hybrid DFT (HSE06) gives InGa₂Al₃As₆ [P3m1, trigonal] (-0.8% uniaxial strain along [11-20]) (remark: doubtful: the cell may not be fully relaxed) a strain energy of 0.672 meV atom⁻¹ and a σ (uniaxial, tension positive) of -1.127 GPa. hybrid DFT (HSE06) predicts that ordered HgBeSe₀.₅Te₁.₅ [P3m1, trigonal] (+0.8% biaxial strain in the (10-10) plane) has a calculated Eg (direct) of 0.356 eV. hybrid DFT (HSE06) gives NiPbF₆ [R3̄, rhombohedral] a total magnetic moment per atom of 0.25 Bohr magnetons per atom. HSEsol gives TiVO₄ [Pmc2₁, orthorhombic] a total magnetic moment per atom of 0.17 Bohr magnetons per atom. HSE12s predicts that CuNbO₃ [P2₁/c, monoclinic] (+2% biaxial strain in the (001) plane) has a calculated Eg of 2.20 eV. Experiment gives unstrained CuNbO3 (C2/m) a band gap of 2.0 eV (approximate value). hybrid DFT (HSE06) gives K2TaAlO6 [Fm-3m] (-1.5% uniaxial strain along [001]) a calculated Eg of 0.00 eV. PET-OMat-S (machine-learned potential) gives MnFe₆Ga₆ [Immm, orthorhombic] a lowest optical phonon frequency at Γ (imaginary shown as negative) of 43.00 1/cm. hybrid DFT (HSE06) gives Fr3CuAg2P2 [C2/m] a calculated Eg of 1.84 eV.